Simulation summary

formula  space group  functional  avg. NN distance at the Mg site (4 neighbors) [Å]
Mg4TeSeS2  Cm  DFT-r2SCAN  2.570
monoclinic MgSn₅O₆  Cm  DFT-PBE  2.007